[PBE+D3(BJ)] Bi3SbTe6 in Cm: atomic volume = 33 Å³ per atom